Calculated properties

Task: estimate the HISS result for the B<sub>Si</sub>–H<sub>i</sub> center in alpha-quartz silicon(IV) oxide (spin magnetic moments of 1 and 0 μB in charge states +1 and 0, respectively).
Answer: ΔQ (+1/0) 4.71 amu^½ Å and largest atomic displacement between the +1 and 0 charge states 0.67 Å

Q: What does DD-r2SCAN give for the F<sub>O</sub>–Vac<sub>Ge</sub> center in argutite (germanium(IV) oxide) (ground-state configuration in each charge state) (remark: not checked against measurements)?
A: The lowest principal elastic dipole moment at charge -3 and E<sub>F</sub> = E<sub>v</sub> (positive sign: defect expands the lattice) is 4.9 eV, the middle eigenvalue of the elastic dipole tensor, charge state -3, E<sub>F</sub> at the valence band maximum (positive for lattice expansion) is 13.7 eV and the largest principal value of the elastic dipole tensor in charge state -3 with the Fermi level at the VBM (positive for lattice expansion) is 14.8 eV.

Task: estimate the r2SCAN+rVV10 result for a surface Si atom (bonded to 3 Si, and to C of the adsorbate; 0.2 Å below the adsorbate-free surface's top heavy atom) beside reacted ZnMe2 (split into CH3Zn (on Si) and CH3 (on Si)) on clean (100) surface of silicon with p(2×2) ordering of buckled dimers (adsorbed at a surface density of 0.85 × 10¹⁴ per cm²) (remark: other products may be lower).
Answer: minimum bond distance r<sub>min</sub>(Si–Si) 2.37 Å, longest Si–Si bond length 2.41 Å and substrate–adsorbate bond distance d(Si–C) 1.89 Å

Task: estimate the DFT (LDA) result for tetragonal (P42/nmc) ZrO<sub>2</sub> doped with 25 at.% Ge (cation basis) (stress-free, Zr<sub>24</sub>Ge<sub>8</sub>O<sub>64</sub> SQS supercell, one configuration) (remark: the same calculation in r2SCAN+rVV10 missed its lab check; the tetragonal cell is distorted, and is tetragonal only on average).
Answer: ⟨ε^S⟩, static relative permittivity 31.5, smallest principal static relative permittivity, strain-clamped 20.5, intermediate principal value of the clamped static dielectric tensor 35.8 and highest principal static k value at fixed strain 38.4

Q: What does r2SCAN+rVV10 give for the ligand transfer F* + SiCl4 → Cl* + SiFCl3, which hands Cl to a top Ga atom (originally bonded to 3 F and 2 O; already with 2 Cl in place of as many F) on fluorinated β-Ga2O3(010), with 11.6 F per nm² (1.37 nm² cell) (remark: not checked against measurements; other bonds change too; the surface is metastable, as it has a lower form)?
A: The energy of reaction between the separated reactants and the separated products is -0.36 eV, the reaction energy before product desorption, relative to the separated reactants is -0.76 eV and the desorption energy (E<sub>des</sub>) of the gas-phase product is 0.40 eV.

Task: estimate the r2SCAN+rVV10 result for TiO<sub>2</sub> (anatase, 8 f.u. cell, 1 Zr in place of Ti) ((001)-oriented film under 0% biaxial strain, space group P-42m, axes of the ideal anatase cell with a ≤ b) (remark: not checked against measurements).
Answer: lattice constant a 3.801 Å, b lattice parameter 3.801 Å, length of lattice vector c 9.701 Å and formula unit volume V<sub>fu</sub> 35.05 Å^3

Task: estimate the optB88-vdW//rev-vdW-DF2 result for the reaction W(CH<sub>3</sub>)Cl<sub>4</sub>* + H* → WCl<sub>4</sub>* + CH<sub>4</sub>* on the W(110) surface (remark: this method puts whole depositions too far uphill).
Answer: surface reaction energy ΔE, each adsorbate in its own cell 0.19 eV

Task: estimate the LAK on r2SCAN geometries result for an O atom (bonded to 2 In, 1 Ga and 1 Zn; 2.86 Å from the defect) at an O vacancy (charge +2; the missing O was bonded to 3 In and 1 Zn; nearest metals In at 2.4 Å, In at 2.4 Å, In at 2.4 Å, Zn at 2.9 Å and In at 3.2 Å) in amorphous In-Ga-Zn-O (In:Ga:Zn = 3:1:2) (remark: such values missed their lab check; a learned potential made the glass).
Answer: ¹⁷O quadrupolar coupling constant C_Q -3.78 MHz

Task: estimate the DD-r2SCAN result for the point defect Ta<sub>Al</sub> in AlN (aluminium nitride) (ground-state configuration in each charge state) (remark: not checked against measurements).
Answer: (+1/0) donor level above the valence band 4.52 eV, pressure coefficient of the (+1/0) charge transition level with respect to the valence band edge 6 meV/GPa and ∂(E<sub>CBM</sub> − ε(+1/0))/∂P 38 meV/GPa

Task: estimate the DFT (r2SCAN) result for a Ga atom (bonded to 4 O; 3.11 Å from the defect) at an O vacancy (charge +2; the missing O was bonded to 2 In and 2 Zn; nearest metals Zn at 2.2 Å, Zn at 2.7 Å, In at 2.9 Å, Ga at 3.1 Å and Ga at 3.1 Å) in amorphous In-Ga-Zn-O (In:Ga:Zn = 3:1:1) (remark: such values missed their lab check; a learned potential made the glass; the sign means little, as η is near 1).
Answer: ⁷¹Ga quadrupole coupling constant (C_Q) 15.5 MHz and quadrupolar asymmetry 0.90

Q: What does transition-state theory on optB88-vdW//r2SCAN+rVV10 give for the reaction AcOH → C2H3O2* + H* (by C-H scission; AcOH = acetic acid) on clean (110) facet of Mo (1.12 nm² supercell, gas pressure 10 Pa) (remark: r2SCAN+rVV10 missed its lab check on sticking probabilities; the adsorbed molecule has a nearly broken bond; with estimated vibrations)?
A: The log10 of the first-order rate constant for reaction of the adsorbed species, in s⁻¹, at 250 °C is 6.5.

Q: What does r2SCAN on r2SCAN+rVV10 geometries give for an O atom (bonded to C, and to Ru of the surface; one of 2 alike) of intact adsorbed CO2 on uncovered (0001) face of ruthenium (adsorbed at a surface density of 0.99 × 10¹⁴ per cm²)?
A: The ground-state q<sub>Bader</sub>(O) is -1.09 e, the final-state partial charge on O from Bader analysis, including the charge of the core hole is -0.73 e and the ΔN<sub>Bader</sub> of the adsorbate (core-hole state minus ground state, overestimates charge transfer) is 0.76.